Calculated properties

crystal, symmetry, case, theory, remark, result
La3Cu2Zn4, "C2/m, #12", under +2.4% shear between [100] and [010], HISS, -, DOS within ~0.2 eV of EF 0.659 states/eV per atom; strain energy 0.569 meV per atom; shear stress component 0.391 GPa
W3NbAl2N2, P3m1, on the lattice of Ti3NbAl2N2, rSCAN, -, DOS within ~0.2 eV of EF 0.782 states/eV per atom
AuSnBi, "I4mm, #107", -, rVV10, -, DOS within ~0.2 eV of EF 0.437 states/eV per atom
CdSnSeTe, Amm2, -, HSE06 hybrid DFT, -, DOS within ~0.2 eV of EF 0.256 states/eV per atom; average band velocity magnitude at EF 7.972 10⁵ m/s
UNiP2, "P4/nmm, #129", "(001) biaxial strain, ε = +1.5%", r2SCAN meta-GGA, -, DOS within ~0.2 eV of EF 0.683 states/eV per atom; spin polarization around the Fermi energy 64.01 %; largest local spin magnetic moment μ_spin 1.686 μB
AsSb2Te4, "R-3m, #166", -, rVV10, -, DOS within ~0.2 eV of EF 0.569 states/eV per atom; G_VRH 6.49 GPa; VRH-averaged elastic modulus E 18.44 GPa; elastic stiffness c11 51.72 GPa; elastic stiffness c12 45.73 GPa; elastic stiffness c13 28.46 GPa
TaZn3, P-6m2, -, DFT (PBEsol), -, DOS within ~0.2 eV of EF 0.530 states/eV per atom; average band velocity magnitude at EF 5.239 10⁵ m/s; G_VRH 39.23 GPa; VRH-averaged elastic modulus E 106.2 GPa; elastic stiffness c11 162.0 GPa; elastic stiffness c12 126.6 GPa
CoCu4In, "F-43m, #216", "(001) biaxial strain, ε∥ = +1.6%, ε⊥ = 0", mBEEF, "doubtful: the cells may be in different spin or electronic states, so their differences needn't come from the stated change", DOS within ~0.2 eV of EF 0.802 states/eV per atom; spin polarization around the Fermi energy -51.69 %; largest local spin magnetic moment μ_spin 2.111 μB
LaFe2Pb, P63/mmc, -, MGGAC, -, DOS within ~0.2 eV of EF 0.622 states/eV per atom; spin polarization around the Fermi energy -39.71 %; largest local spin magnetic moment μ_spin 2.569 μB
RbHfBr3, "P6_3/mmc, #194", -, rev-vdW-DF2, -, DOS within ~0.2 eV of EF 0.508 states/eV per atom
Al2Ga2Se3Te3, "P2/m, #10", -, MS-B86bl, -, DOS within ~0.2 eV of EF 0.264 states/eV per atom
Y2ZrP3, "P-3m1, #164", -, AM05, -, DOS within ~0.2 eV of EF 0.287 states/eV per atom
InGe2Te3, Immm, +1.5% biaxial strain in the (001) plane, rMS-RPBEl, -, DOS within ~0.2 eV of EF 0.381 states/eV per atom
Fe2Pt, "C2/m, #12", -, r2SCAN meta-GGA, -, DOS within ~0.2 eV of EF 0.635 states/eV per atom; spin polarization around the Fermi energy -56.63 %; largest local spin magnetic moment μ_spin 3.059 μB
Pd7Si, "Fm-3m, #225", -, TM, -, DOS within ~0.2 eV of EF 1.232 states/eV per atom
Mo4IrCoSi2, "P-4m2, #115", -, HSE06 hybrid DFT, -, DOS within ~0.2 eV of EF 0.287 states/eV per atom; spin polarization around the Fermi energy 72.77 %; largest local spin magnetic moment μ_spin 1.803 μB
Pt2Ni2CuRu3, "I4mm, #107", -, WC, -, DOS within ~0.2 eV of EF 1.453 states/eV per atom
La2Mn2CSi2, "C2/m, #12", -, DFT (PBEsol), -, DOS within ~0.2 eV of EF 0.881 states/eV per atom
MoPt4Ni4, I4/mmm, -, WC, -, DOS within ~0.2 eV of EF 1.263 states/eV per atom
VRh2, I4/mmm, on the lattice of CrRh2, DFT (PBEsol), -, DOS within ~0.2 eV of EF 1.110 states/eV per atom; average band velocity magnitude at EF 4.169 10⁵ m/s; G_VRH 124.1 GPa; VRH-averaged elastic modulus E 329.5 GPa; elastic stiffness c11 545.9 GPa; elastic stiffness c12 145.1 GPa
Mn2Fe5Pt, "P4mm, #99", -, DFT-LDA, -, DOS within ~0.2 eV of EF 1.313 states/eV per atom; spin polarization around the Fermi energy 19.33 %; largest local spin magnetic moment μ_spin 2.462 μB
FeCo2Pb, "Fm-3m, #225", -, HSE06 hybrid DFT, -, DOS within ~0.2 eV of EF 0.370 states/eV per atom; spin polarization around the Fermi energy -40.29 %; G_VRH 53.67 GPa; VRH-averaged elastic modulus E 137.6 GPa; elastic stiffness c11 160.8 GPa; elastic stiffness c12 77.22 GPa
TaS2, "R-3m, #166", -, r2SCAN+D3(BJ), -, DOS within ~0.2 eV of EF 0.511 states/eV per atom
NiCu6Zn, P4/mmm, -1.5% biaxial strain in the (001) plane, r2SCAN meta-GGA, -, DOS within ~0.2 eV of EF 0.352 states/eV per atom; strain energy 2.361 meV per atom; direction-averaged in-plane stress σip (positive for tension) -2.402 GPa
Ti3TaRu3Co, "P4mm, #99", -, TM, -, DOS within ~0.2 eV of EF 0.422 states/eV per atom; spin polarization around the Fermi energy 36.52 %; largest local spin magnetic moment μ_spin 1.375 μB
PbS2, "Fm-3m, #225", -, DFT (PBEsol), -, DOS within ~0.2 eV of EF 1.445 states/eV per atom; average band velocity magnitude at EF 3.344 10⁵ m/s
Ti6CdSn, "Pmm2, #25", in the Ti6InSn lattice, r2SCAN meta-GGA, -, DOS within ~0.2 eV of EF 0.854 states/eV per atom
Ca5Ga4Pb, "P4/mmm, #123", -, vdW-DF3-opt1, -, DOS within ~0.2 eV of EF 0.450 states/eV per atom
CuZnO2, "P3m1, #156", +1% [1-100] uniaxial strain, vdW-DF-cx, -, DOS within ~0.2 eV of EF 0.712 states/eV per atom; average band velocity magnitude at EF 2.090 10⁵ m/s; strain energy 0.373 meV per atom; uniaxial stress (tension positive) 0.670 GPa
Ru2RhNi2Co5, "R-3m, #166", -, DFT (PBEsol), -, DOS within ~0.2 eV of EF 1.617 states/eV per atom; spin polarization around the Fermi energy -28.95 %; largest local spin magnetic moment μ_spin 1.787 μB
Ti3Mo2, "R-3m, #166", -, HSE06 hybrid DFT, -, DOS within ~0.2 eV of EF 0.720 states/eV per atom
CoSn2, "I4/mcm, #140", -, optB88-vdW, -, DOS within ~0.2 eV of EF 0.584 states/eV per atom